Within optB86b-vdW, a bilayer of GaSe-type GaInSe2 (Se-Ga-In-Se from the bottom) on ZrSe2 in AbC CbbC stacking (sites lettered from the bottom, anions in capitals, strained to a common lattice) (remark: not checked against measurements; sensitive to the choice of valence shells) is found to have an energy relative to AbC AccA stacking of 80.13 meV per unit cell and an interlayer spacing between the facing atomic planes of 3.690 Å.
Within HSE06-D3(BJ) on r2SCAN+rVV10 geometries, a bilayer of GaSe-type Ga2SSe (S-Ga-Ga-Se from the bottom) on PtSe2 in AbC BaaB stacking (stacking order: bottom → top, anions: uppercase, in-plane lattices: strained to match) (remark: not checked against measurements; sensitive to the layer spacing, which this method didn't relax) is found to have an energy relative to AbC AccA stacking of -1.95 meV per unit cell.